ordered Hf0.5Ti0.5As0.5Sb0.5 (P3m1, No. 156), ordered P3m1 structure with 25% unlike-atom pairs
functional: PET-OMAD-S (machine-learned potential)
energy relative to the P63mc ordering: -73.21 meV/atom